CaPb2WO6 (P21/c, No. 14)
functional: DFT-HSE06
calculated direct gap E_g^dir: 3.07 eV

CsHf2N3 (Cmc21, No. 36)
functional: DFT-HSE06
calculated direct gap E_g^dir: 3.19 eV